Simulation summary

[r2SCAN meta-GGA] Lu2Fe3O7 (P63/mmc): theoretical VBM–CBM gap = 0.00 eV
[r2SCAN meta-GGA] MgNi3H6 (R-3m): bulk modulus B = 135 GPa
[r2SCAN meta-GGA] MnFeSi2 (P2_1), (011) surface: surface energy γ = 1.83 J/m²
[HSE06+D3] Cd4ZnSe5 (R3m): bulk modulus calculated with the HSE06 hybrid functional = 58 GPa, HSE06 shear modulus G = 17 GPa, elastic modulus E at the HSE06 level = 46 GPa, mean acoustic wave velocity = 1.942 km/s, G_min = 9.4 GPa